Computed values

Formula, Case, Functional, Remark, Result
reaction Mo(PhMe)2* → Mo(cyclo[C(CH2)CHCHCHCHCH])(PhMe)* + H* on Mo(110) precovered with 9.1 O per nm², 1.75 nm² cell, optB88-vdW//rev-vdW-DF2, "the same calculation in rev-vdW-DF2 missed its lab check on clean surfaces' barriers; the barrier may be too high, as the path starts above the reactants' lowest state; the layer rearranges into a higher form than its reference, and a lower one may exist; any barrier to entering the layer is left out", "Ea,app (from the gas-phase reactant) -0.36 eV"
outward diffusion of P at the Pd(111) surface, "1.7 P atoms/nm², from its most stable site 2.15 to 4.3 Å deep to that up to 2.15 Å deep", rev-vdW-DF2 + harmonic transition-state theory, not checked against measurements, "log₁₀ k (T = 200 °C, k in s⁻¹) -11.7; log₁₀ k (T = 300 °C, k in s⁻¹) -7.4; log₁₀ k (T = 400 °C, k in s⁻¹) -4.4"